With HSE06, we obtain for Cr substituting for Hf (CrHf) in ordered Hf0.5Zr0.5O2 (space group Pc, No. 7) (polar orthorhombic phase, Hf and Zr in alternate (001) planes, charge -1, spin 3/2, about C1 symmetry, nucleus: O with 1 Cr at 2.00 Å, 1 Hf at 2.03 Å and 1 Zr at 2.15 Å, 2.0 Å from the atom with the most spin) an isotropic ¹⁷O hyperfine coupling a of 2.95 MHz, an axial ¹⁷O hyperfine coupling b (A∥ = a + 2b) of 1.43 MHz, a net spin on the atom (in its Voronoi cell) of 0.010 electrons, a net s spin on the atom (in its PAW sphere) of -0.001 electrons and a net p spin on the atom (in its PAW sphere) of -0.007 electrons.
Calculations on a 6-atom Ti cluster on bare RuAl(110) (lowest form found, unreacted with the surface) with RPBE (remark: the same calculation in r2SCAN+rVV10 missed its lab check) yield a binding energy per atom against isolated adatoms (positive if bound) of -0.27 eV, an energy to detach one atom as an isolated adatom of -0.38 eV, an energy per atom relative to the bulk metal of -0.28 eV, a binding energy per atom against free atoms (positive if bound) of 5.10 eV, an energy to split into adsorbed clusters of 4 and 2 atoms of -0.25 eV and an energy to split into adsorbed clusters of 3 and 3 atoms of -0.26 eV.
With r2SCAN molecular dynamics, we obtain for the recoil ejection of HfS from the surface of rearranged form of bare monoclinic HfO2(001), then modified (O replaced by S: 11.4 per nm²) (kick along the outward normal to the group HfS as a whole with ligands that it shared with its neighbours, which has 2 Hf-O, 4 Hf-S and 2 S-Hf bonds to the surface and whose Hf lies 1.36 Å below the highest atom, 1.06 nm² cell at 0 K) (remark: not checked against measurements; it probably has to squeeze past another atom; a weaker kick sends it skimming sideways, and might free it in the end; the threshold for a recoil of one of its atoms alone could be quite different) a threshold recoil energy of 19.0 eV and a ratio of the threshold recoil energy to the frozen-atom removal energy of 1.22.
Calculations on CH3CH2I* → CH3CHI* + H* on Rh(111) precovered with 3.0 PF3/nm² (1.01 nm² of surface per periodic cell) with RPBE//rev-vdW-DF2 (remark: the barrier may be too high, as the path starts above the reactants' lowest state; any barrier to entering the layer is left out; only an estimate, as no saddle converged; a reactant or product has no intact minimum; further bonds break past the saddle) yield an energy of the transition state relative to the gas-phase reactant of 1.18 eV.
Calculations on an F atom (bonded to 2 Zn of the surface; one of 3 alike) of reacted NF3 (split into NO (with O from the slab, with no bond to the surface) and 3 × F (on Zn)) on fluorinated hexagonal (wurtzite) ZnO(10-10) with a surface F density of 11.9 nm⁻² (areal coverage of 0.75 per square nanometer) with r2SCAN on r2SCAN+rVV10 geometries (remark: the surface is metastable, as it has a lower form; other products may be lower) yield a Bader charge of F (ground state) of -0.75 e, a Bader charge of F (with the core hole, counting its charge) of -0.03 e, an adsorbate's gain of Bader electrons with the core hole (which overstates the charge transfer) of 0.33 and a range of the initial-state F 1s shifts over the like atoms (highest less lowest) of 0.31 eV.
Calculations on the reaction Si-O + H2S → Si-SH + H-O of one molecule with one Si-O bond in carbon-doped oxide (SiCOH) with one CH3 per Si (amorphous Si22C22O33H66 model) (one bond chosen for a low TS, 1.63 Å long, coordination 3 O + 1 C at the attacked Si and 2 Si at the leaving O, angle at that O 132°) with transition-state theory on r2SCAN+rVV10 (remark: not checked against measurements; the glass is a bond-switching model; rough, as the saddle's unstable mode wasn't resolved; no tunnelling or back reaction) yield a log10 of the prefactor in s⁻¹ (including the zero-point term, 900 °C) of 11.4.
With transition-state theory with Eckart tunneling on ωB97M-V//ωB97X-D3(BJ), we obtain for the gas-phase protonolysis Ir(acac)(cod) + HCOOH → Ir(HCOO)(cod) + Hacac (Hacac: acetylacetone (enol), acac: acetylacetonate, cod: 1,5-cyclooctadiene) (remark: this method missed its lab check on rates) a log10 of the rate constant in cm³ molecule⁻¹ s⁻¹ (100 °C, high-pressure limit) of -15.7, a log10 of the rate constant in cm³ molecule⁻¹ s⁻¹ (200 °C, high-pressure limit) of -15.0, a log10 of the rate constant in cm³ molecule⁻¹ s⁻¹ (300 °C, high-pressure limit) of -14.9 and a log10 of the rate constant in cm³ molecule⁻¹ s⁻¹ (400 °C, high-pressure limit) of -14.9.
With r²SCAN, we obtain for Ir in an interstitial position (Ir_i) in beta-silicon nitride (space group P6_3/m, No. 176) (charge +3, atom: Ir with 6 N at 2.27 Å and 6 Si at 2.84 Å, part of the defect) a Bader charge of Ir (ground state) of 0.90 e.